{"formula": "La2RuAu", "sg": "P4/mmm", "xc": "r²SCAN", "states at Fermi level with spin-orbit coupling [per eV per atom]": 0.67}
{"formula": "AlRuFeHf", "sg": "F-43m", "xc": "r²SCAN", "states at Fermi level with spin-orbit coupling [per eV per atom]": 0.17, "cohesive energy with spin-orbit coupling [eV/atom]": 5.57}
{"formula": "Rh6Ni8Ta", "sg": "P-1", "xc": "r²SCAN", "states at Fermi level with spin-orbit coupling [per eV per atom]": 0.95, "cohesive energy with spin-orbit coupling [eV/atom]": 5.12}
{"formula": "AgAu5Zn8", "sg": "I-4", "xc": "r²SCAN", "states at Fermi level with spin-orbit coupling [per eV per atom]": 0.27}
{"formula": "Ca8IrPd2", "sg": "C2/m", "xc": "r²SCAN", "states at Fermi level with spin-orbit coupling [per eV per atom]": 0.55}
{"formula": "Cu2Pt9Ta", "sg": "P4/mmm", "xc": "r²SCAN", "states at Fermi level with spin-orbit coupling [per eV per atom]": 0.96, "cohesive energy with spin-orbit coupling [eV/atom]": 5.48}
{"formula": "TaFeGe", "sg": "P4/nmm", "xc": "r²SCAN", "states at Fermi level with spin-orbit coupling [per eV per atom]": 0.37}
{"formula": "Y4Sb3Te", "sg": "Pmmm", "xc": "r2SCAN+rVV10", "states at Fermi level with spin-orbit coupling [per eV per atom]": 0.25}
{"formula": "Al11IrY", "sg": "C2/m", "xc": "r²SCAN", "states at Fermi level with spin-orbit coupling [per eV per atom]": 0.39, "cohesive energy with spin-orbit coupling [eV/atom]": 4.15}
{"formula": "SnPt3Rh4", "sg": "C2/m", "xc": "r²SCAN", "states at Fermi level with spin-orbit coupling [per eV per atom]": 1.26}
{"formula": "Bi3Y2La3", "sg": "P63/mcm", "xc": "r2SCAN+rVV10", "states at Fermi level with spin-orbit coupling [per eV per atom]": 0.71}
{"formula": "Au2Sr6S", "sg": "Pnnm", "xc": "r²SCAN", "states at Fermi level with spin-orbit coupling [per eV per atom]": 0.52}
{"formula": "AuSc4S2", "sg": "Cmcm", "xc": "r²SCAN", "states at Fermi level with spin-orbit coupling [per eV per atom]": 0.44}
{"formula": "SrNi2Sn", "sg": "Pmma", "xc": "r²SCAN", "states at Fermi level with spin-orbit coupling [per eV per atom]": 0.78}
{"formula": "Ca2Zn2Sn", "sg": "Immm", "xc": "r²SCAN", "states at Fermi level with spin-orbit coupling [per eV per atom]": 0.37}
{"formula": "Au2Ag7Pt2", "sg": "C2/m", "xc": "r²SCAN", "states at Fermi level with spin-orbit coupling [per eV per atom]": 0.32}